crystal & system & functional & remark & oxygen-17 quadrupolar coupling C_Q [MHz] & quadrupole asymmetry parameter η \\
\hline
amorphous InGaZnO4 of low density (5.53 g/cm³) & O atom (bonded to 1 In and 2 Ga; 3.73 Å from the defect) at interstitial H (charge -1; as H on metal; nearest metals Zn at 1.6 Å, Zn at 1.7 Å, Zn at 2.9 Å, Zn at 3.1 Å and In at 3.3 Å) & r2SCAN & such values missed their lab check; a learned potential made the glass; usually not the lowest form at this charge & 5.27 & 0.17 \\